ZrWS₂ [Pmm2], -3% uniaxial strain along [010], other dimensions held by rev-vdW-DF2 (remark: doubtful) -> energy relative to the unstrained cell 15.84 meV/atom
phenacite-type Ge₃N₄, +0.8% uniaxial strain along [0001] by r²SCAN -> energy relative to the unstrained cell 0.970 meV/atom, uniaxial stress, positive in tension 3.118 GPa
FeSi-type RuSi [P213], -3% uniaxial strain along [111] by GGA-PBE -> energy relative to the unstrained cell 13.23 meV/atom, uniaxial stress, positive in tension -10.78 GPa
HfPtS₂Se₂ [P3m1], +2% uniaxial strain along [1-100] by MACE-MPA-0+D3(BJ) (machine-learned potential) -> energy relative to the unstrained cell 2.907 meV/atom, uniaxial stress, positive in tension 2.192 GPa
Sc2Y2AlN5 [R3m], +2.25% biaxial strain in the (0001) plane by GGA-PBE -> energy relative to the unstrained cell 15.28 meV/atom, mean in-plane stress, positive in tension 8.591 GPa
Fe₄Co₃Pd [Im3̄m], +3.6% shear strain between [001] and [110] by EAM (force field) -> energy relative to the unstrained cell 5.693 meV/atom, shear stress 4.295 GPa
CsCl-type NiAl, +1.5% biaxial strain in the (111) plane, other dimensions held by EAM (force field) -> energy relative to the unstrained cell 6.048 meV/atom, mean in-plane stress, positive in tension 5.487 GPa
SrMgS₂ [R3̄m], +2% uniaxial strain along [11-20] by PET-MAD-S 1.6 (machine-learned potential) -> energy relative to the unstrained cell 2.151 meV/atom, uniaxial stress, positive in tension 1.554 GPa
InAlN₂ [P3m1], +1.5% biaxial strain in the (0001) plane by SevenNet-0 (machine-learned potential) -> energy relative to the unstrained cell 5.897 meV/atom, mean in-plane stress, positive in tension 4.607 GPa
Pb2ZrTiO6 [P4mm], -4.5% biaxial strain in the (001) plane, other dimensions held by GGA-PBE -> energy relative to the unstrained cell 59.47 meV/atom, mean in-plane stress, positive in tension -16.37 GPa
ZrSiC2 [P63mc], -1% biaxial strain in the (10-10) plane by GGA-PBEsol -> energy relative to the unstrained cell 2.519 meV/atom, mean in-plane stress, positive in tension -3.004 GPa
TaAsO₅ [Pnma], +3.6% shear strain between [100] and [001] by PET-MAD-S 1.6 (machine-learned potential) -> energy relative to the unstrained cell 2.129 meV/atom, shear stress 1.422 GPa
AgIn [R3̄m], +1% biaxial strain in the (0001) plane by PET-MAD-S 1.6 (machine-learned potential) -> energy relative to the unstrained cell 0.798 meV/atom, mean in-plane stress, positive in tension 0.610 GPa
Mg₄SSe₃ [Pm], -2.4% uniaxial strain along [001] by SevenNet-0 (machine-learned potential) -> energy relative to the unstrained cell 2.283 meV/atom, uniaxial stress, positive in tension -1.143 GPa
InGaAsSb [Pm], +1.5% shear strain between [100] and [010] by PET-OMAD-S (machine-learned potential) -> energy relative to the unstrained cell 0.530 meV/atom, shear stress 0.401 GPa
Ti₃Mo₃Al₄ [Amm2], +3.38% shear strain between [001] and [100] by MACE-MPA-0 (machine-learned potential) -> energy relative to the unstrained cell 5.204 meV/atom, shear stress 3.106 GPa
Pb3HfNb2O9 [Cmmm], -1% biaxial strain in the (100) plane by PET-MAD-S 1.6 (machine-learned potential) -> energy relative to the unstrained cell 2.496 meV/atom, mean in-plane stress, positive in tension -3.051 GPa
wurtzite GaN [P63mc], +2.4% biaxial strain in the (11-20) plane by PET-OMat-S (machine-learned potential) -> energy relative to the unstrained cell 15.38 meV/atom, mean in-plane stress, positive in tension 8.416 GPa
PbSi₂ [C2/m], +0.8% biaxial strain in the (001) plane by PET-OMat-S (machine-learned potential) -> energy relative to the unstrained cell 1.052 meV/atom, mean in-plane stress, positive in tension 0.787 GPa
NaHZnP2O7 [P-1], +3% uniaxial strain along [100], other dimensions held by SevenNet-l3i5 (machine-learned potential) -> energy relative to the unstrained cell 2.520 meV/atom, uniaxial stress, positive in tension 2.058 GPa
Ga₃AlAs₄ [Pm], +2% biaxial strain in the (001) plane, other dimensions held by GGA-PBEsol (remark: doubtful) -> energy relative to the unstrained cell 9.602 meV/atom
GaAl₃O₆ [R3], +2% uniaxial strain along [11-20] by PET-OMAD-S (machine-learned potential) -> energy relative to the unstrained cell 3.917 meV/atom, uniaxial stress, positive in tension 7.097 GPa
SrCaRu₂O₆ [Amm2], +0.8% uniaxial strain along [001] by MACE-MPA-0 (machine-learned potential) -> energy relative to the unstrained cell 0.344 meV/atom, uniaxial stress, positive in tension 1.154 GPa
Bi₃Sb₅ [R3m], +1.5% biaxial strain in the (0001) plane by GGA-PBEsol -> energy relative to the unstrained cell 4.014 meV/atom, mean in-plane stress, positive in tension 1.344 GPa
MnGaGe [P4/nmm], +1% biaxial strain in the (100) plane, other dimensions held by PET-OMat-S (machine-learned potential) -> energy relative to the unstrained cell 2.108 meV/atom, mean in-plane stress, positive in tension 2.203 GPa
Hg₃ZnSe₂TeS [Pm], +2% biaxial strain in the (001) plane, other dimensions held by MACE-MPA-0 (machine-learned potential) -> energy relative to the unstrained cell 6.126 meV/atom, mean in-plane stress, positive in tension 1.578 GPa
MoSSe, nanosheet, +2.4% biaxial strain in its plane by GGA-PBEsol -> energy relative to the unstrained cell 15.56 meV/atom, mean in-plane stress, positive in tension 3.477 N/m
GeSi₂O₆ [C222], +2% uniaxial strain along [001] by PET-OMat-S (machine-learned potential) -> energy relative to the unstrained cell 1.535 meV/atom, uniaxial stress, positive in tension 1.673 GPa
CsTlAs₂F₁₂ [P1̄], -2.4% biaxial strain in the (001) plane by GGA-PBEsol -> energy relative to the unstrained cell 1.407 meV/atom, mean in-plane stress, positive in tension -0.609 GPa
Al4P3As [Amm2], -1.2% biaxial strain in the (001) plane by PET-OMat-S (machine-learned potential) -> energy relative to the unstrained cell 2.398 meV/atom, mean in-plane stress, positive in tension -1.506 GPa
wurtzite MgTe [P6₃mc], -2.4% biaxial strain in the (0001) plane by GGA-PBEsol -> energy relative to the unstrained cell 7.329 meV/atom, mean in-plane stress, positive in tension -1.481 GPa
ZrRuSi [P6̄2m], +4.5% shear strain between [1-100] and [11-20] by PET-OMAD-S (machine-learned potential) -> energy relative to the unstrained cell 10.01 meV/atom, shear stress 4.586 GPa